Calculated properties

SrPbSe2 [P4/mmm, tetragonal], Bi replacing Pb (Bi_Pb), 1 of 8 replaced | TASK (remark: doubtful) | total magnetic moment per cell: 0.991 μ_B
GaAl5N4P2 [Cm], neutral Al-on-P antisite (site 2 of 2), 24-atom cell | SCAN+rVV10 (remark: doubtful) | total magnetic moment per cell: 0.375 μ_B | highest spin magnetic moment among all atomic sites: 0.039 μ_B
ordered InP0.5As0.375Sb0.125 [P3m1, trigonal], neutral P monovacancy (V_P) (site 3 of 4), simulation box of 48 atoms | N12 (remark: doubtful) | total magnetic moment per cell: 0.001 μ_B | highest spin magnetic moment among all atomic sites: 0.000 μ_B
Sn3PtS7Se [Cm], Sb substituting for Sn (next to 6 S), 1 in 6 | r2SCAN meta-GGA (remark: doubtful: the moment doesn't fit the electron count, so bands are partly filled on this k-mesh) | total magnetic moment per cell: 0.556 μ_B | highest spin magnetic moment among all atomic sites: 0.078 μ_B
KLiS [P63/mmc, hexagonal], Br replacing S (Br_S), 1 of 8 replaced | WC (remark: doubtful) | total magnetic moment per cell: 0.110 μ_B | highest spin magnetic moment among all atomic sites: 0.001 μ_B
YPdAs [P31m], neutral As vacancy (next to 3 Pd and 6 Y), 27-atom cell | r2SCAN+D3(BJ)-ATM (remark: doubtful: the moment doesn't fit the electron count, so bands are partly filled on this k-mesh) | total magnetic moment per cell: 0.555 μ_B | highest spin magnetic moment among all atomic sites: 0.034 μ_B
TiGaF5 [C2/c, monoclinic], neutral Ga-on-Ti antisite defect (Ga_Ti), simulation box of 28 atoms | r2SCAN meta-GGA | total magnetic moment per cell: 1 μ_B | highest spin magnetic moment among all atomic sites: 0.387 μ_B
Sc2FePt [Fm-3m, cubic], neutral Fe monovacancy (V_Fe), simulation box of 32 atoms | v2-sregTM (remark: doubtful) | total magnetic moment per cell: 3.227 μ_B
tetragonal zircon BiVO4 [I41/amd, tetragonal], Cr replacing vanadium (Cr_V), 1 of 6 replaced | SOGGA11 | total magnetic moment per cell: 1 μ_B | highest spin magnetic moment among all atomic sites: 0.805 μ_B
ordered Sc0.5In0.375Al0.125N [R3m, rhombohedral], neutral Sc monovacancy (V_Sc) (site 2 of 4), simulation box of 48 atoms | DFT (PBEsol) (remark: doubtful: the moment doesn't fit the electron count, so bands are partly filled on this k-mesh) | total magnetic moment per cell: 0.515 μ_B | highest spin magnetic moment among all atomic sites: 0.143 μ_B
V3GaO8 [Cm, monoclinic], Ti replacing vanadium (Ti_V) (site 1 of 3), doped with 11.1% titanium | r2SCAN meta-GGA | total magnetic moment per cell: 5 μ_B | highest spin magnetic moment among all atomic sites: 0.869 μ_B
B3 MgSe, Bi replacing Se (Bi_Se), 1 of 27 replaced | r2SCAN meta-GGA | total magnetic moment per cell: 1 μ_B | highest spin magnetic moment among all atomic sites: 0.325 μ_B
post-perovskite MgGeO3 [Cmcm, orthorhombic], C replacing O (C_O) (4-fold site), 1 of 30 replaced | DFT (PBEsol) | total magnetic moment per cell: 2 μ_B
SiO2 [P1, triclinic], Fe replacing Si (Fe_Si) (site 4 of 4), 1 of 8 replaced | DFT (PBEsol) | total magnetic moment per cell: 4 μ_B | highest spin magnetic moment among all atomic sites: 2.860 μ_B
Sr3Sn2O7 [Cmcm, orthorhombic], C replacing O (C_O) (site 1 of 4), 1 of 14 replaced | BLYP | total magnetic moment per cell: 2 μ_B | highest spin magnetic moment among all atomic sites: 0.806 μ_B
CsScS2 [R-3m], neutral Sc interstitial, 28-atom cell | AM05 (remark: doubtful: the moment doesn't fit the electron count, so bands are partly filled on this k-mesh) | total magnetic moment per cell: 1.529 μ_B | highest spin magnetic moment among all atomic sites: 0.288 μ_B
SrSnTeO6 [P312, trigonal], Nb replacing Sn (Nb_Sn), 1 of 6 replaced | r2SCAN+rVV10 | total magnetic moment per cell: 0.980 μ_B | highest spin magnetic moment among all atomic sites: 0.392 μ_B
In2B5N7 [Cm, monoclinic], Cd replacing In (Cd_In) (site 2 of 2), doped with 16.7% cadmium | DFT (PBEsol) (remark: doubtful) | total magnetic moment per cell: 0.333 μ_B | highest spin magnetic moment among all atomic sites: 0.068 μ_B
RaCrS2 [P4/nmm, tetragonal], As replacing S (As_S) (6-fold site), 1 of 16 replaced | HSE06 hybrid DFT | total magnetic moment per cell: 31 μ_B | highest spin magnetic moment among all atomic sites: 3.444 μ_B
ordered In0.25Al0.75P0.5As0.5 [P3m1, trigonal], Se replacing P (Se_P) (next to 1 Al and 3 In), 1 of 18 replaced | r2SCAN meta-GGA (remark: doubtful) | total magnetic moment per cell: 0.444 μ_B | highest spin magnetic moment among all atomic sites: 0.007 μ_B
RbCdInCl6 [P312, trigonal], neutral H interstitial defect (H_i), simulation box of 27 atoms | r2SCAN meta-GGA | total magnetic moment per cell: 1 μ_B | highest spin magnetic moment among all atomic sites: 0.333 μ_B
ordered Mg0.5Zn0.5S [P-4m2, tetragonal], Sb replacing Zn (Sb_Zn), 1 of 8 replaced | r2SCAN+D3(BJ) | total magnetic moment per cell: 1 μ_B | highest spin magnetic moment among all atomic sites: 0.301 μ_B
α-V2O5 [Pmmn, orthorhombic], P replacing O (P_O) (1-fold site), 1 of 20 replaced | HSE06 hybrid DFT | total magnetic moment per cell: 5 μ_B | highest spin magnetic moment among all atomic sites: 1.617 μ_B
HfNbMn2 [P4/mmm, tetragonal], Zr replacing Nb (Zr_Nb), 1 of 8 replaced | DFT (PBEsol) (remark: doubtful) | total magnetic moment per cell: 3.675 μ_B
Mg5MnS6 [C2/m], neutral F interstitial, 36-atom cell | PBEsol+SOC | total magnetic moment per cell: 13.98 μ_B | highest spin magnetic moment among all atomic sites: 4.290 μ_B | largest orbital moment magnitude on any atom: 0.004 μ_B
Ba2CN2BrI [Cm], neutral C-on-Br antisite, 28-atom cell | r2SCAN+D3(BJ)-ATM (remark: doubtful: it relaxed to a cell whose proportions differ from the given one's by over 8%) | total magnetic moment per cell: 3 μ_B | highest spin magnetic moment among all atomic sites: 2.400 μ_B
M-YTaO4 [C2/c], Ir substituting for Ta, 1 in 4 | PBEsol+SOC (remark: doubtful: the moment doesn't fit the electron count, so bands are partly filled on this k-mesh) | total magnetic moment per cell: 1.08 μ_B | highest spin magnetic moment among all atomic sites: 0.570 μ_B | largest orbital moment magnitude on any atom: 0.148 μ_B
Na3Ca3AlSb4 [P63mc, hexagonal], neutral H interstitial defect (H_i), simulation box of 44 atoms | DFT (PBEsol) (remark: doubtful) | total magnetic moment per cell: 0.449 μ_B | highest spin magnetic moment among all atomic sites: 0.020 μ_B
Sc2VIr5B2 [P4/mbm], Ru substituting for Ir (4-fold site), 1 in 20 | DFT-LDA (remark: doubtful) | total magnetic moment per cell: 1 μ_B
Zn6Se5Te [P31m], neutral Zn vacancy (site 2 of 3), 36-atom cell | PBEsol+D3(BJ) | total magnetic moment per cell: 0.004 μ_B | highest spin magnetic moment among all atomic sites: 0.002 μ_B
Li2MnSnSe4 [I-4], Cr substituting for Mn, 1 in 4 | r2SCAN meta-GGA | total magnetic moment per cell: 1 μ_B | highest spin magnetic moment among all atomic sites: 4.425 μ_B
CoIn [P6/mmm], Mg substituting for In (site 2 of 2), 1 in 18 | DFT (PBEsol) (remark: doubtful) | total magnetic moment per cell: 17.02 μ_B